DFT results

[HSE06] monoclinic zirconia (P21/c, no. 14), In substitutional on Zr, q = -1: k_stretch(In–O) for the 4th nearest O = 2.9 eV/Å², k_stretch(In–O) for the 6th nearest O = 0.8 eV/Å²